Simulation summary

| Crystal | Space group | Theory | Density [g/cm³] | Energy above competing phases [meV/atom] | Cohesive energy [eV/atom] | observed |
|---|---|---|---|---|---|---|
| La₂SiO₄Se | P2/c | PBE | 5.61 | 40 | 6.51 | La2SiO4Se (orthorhombic, Pbcm): density 5.813 g/cm³ (single crystal, 111 K, calculated from X-ray cell) |